First-principles data

At the r²SCAN level, ZnO (space group P63mc) (wurtzite structure, in tension along [2-1-13], other stresses relaxed) shows a shortest Zn-O distance (among the unstrained crystal's neighbours, at the highest stress) of 1.97 Å and a longest Zn-O distance (among the unstrained crystal's neighbours, at the highest stress) of 2.08 Å.